According to DFT-HSE06, Rh5Pt4 (space group I4/mmm) has a calculated energy gap of 0.00 eV.